{"formula": "diffusion of the pair of substitutional Ru and a vacancy on Si sites along the (112)[1-10] symmetric tilt grain boundary in C11b WSi2", "xc": "r²SCAN", "remark": "not checked against measurements", "defect segregation energy with respect to bulk WSi2 (negative = bound) [eV]": -2.63}